Relaxed structures from a DFT study of the reaction CH3CH2I* → CH3CHI* + H* on Ru(0001) precovered with 9.8 O per nm²

They can include metastable forms and reference structures, such as a clean host or a free molecule. Learned potentials proposed many of the starting structures, and made any amorphous part.

A slab (O10Ru64), relaxed in rev-vdW-DF2 with the first 32 atoms held:
74
Lattice="10.8425 0 0 -5.4212 9.3898 0 0 0 25" pbc="T T F"
Ru 0 1.565 6
Ru 2.711 1.565 6
Ru 5.421 1.565 6
Ru 8.132 1.565 6
Ru -1.355 3.912 6
Ru 1.355 3.912 6
Ru 4.066 3.912 6
Ru 6.777 3.912 6
Ru -2.711 6.26 6
Ru 0 6.26 6
Ru 2.711 6.26 6
Ru 5.421 6.26 6
Ru -4.066 8.607 6
Ru -1.355 8.607 6
Ru 1.355 8.607 6
Ru 4.066 8.607 6
Ru 1.355 0.783 8.138
Ru 4.066 0.783 8.138
Ru 6.777 0.783 8.138
Ru 9.487 0.783 8.138
Ru 0 3.13 8.138
Ru 2.711 3.13 8.138
Ru 5.421 3.13 8.138
Ru 8.132 3.13 8.138
Ru -1.355 5.477 8.138
Ru 1.355 5.477 8.138
Ru 4.066 5.477 8.138
Ru 6.777 5.477 8.138
Ru -2.711 7.825 8.138
Ru 0 7.825 8.138
Ru 2.711 7.825 8.138
Ru 5.421 7.825 8.138
Ru 2.72 6.251 10.25
Ru 0.012 1.556 10.266
Ru 2.7 1.562 10.259
Ru 5.433 1.553 10.274
Ru 8.123 1.563 10.256
Ru -1.366 3.93 10.258
Ru 1.353 3.92 10.3
Ru 4.056 3.93 10.277
Ru 6.782 3.918 10.277
Ru -2.698 6.25 10.256
Ru -0.014 6.257 10.265
Ru 5.408 6.262 10.254
Ru -4.074 8.624 10.266
Ru -1.356 8.611 10.3
Ru 1.348 8.622 10.251
Ru 4.06 8.611 10.345
Ru 5.444 3.141 12.307
Ru 4.13 0.786 12.369
Ru 6.721 0.798 12.424
Ru 9.501 0.763 12.444
Ru 0.017 3.139 12.426
Ru 8.088 3.141 12.423
Ru 2.743 3.179 12.366
Ru 1.389 5.437 12.43
Ru 4.05 5.428 12.42
Ru 6.767 5.439 12.416
Ru -2.695 7.83 12.426
Ru 2.728 7.833 12.447
Ru 5.407 7.846 12.444
Ru -0.023 7.873 12.433
Ru 1.361 0.787 12.469
Ru -1.363 5.477 12.463
O 2.864 1.648 13.607
O 8.075 1.567 13.639
O 5.398 6.205 13.637
O 0.028 6.271 13.634
O 0.014 1.591 13.68
O -1.365 3.893 13.652
O 2.734 6.213 13.676
O -2.731 6.258 13.661
O -4.038 8.601 13.674
O 1.329 8.648 13.671
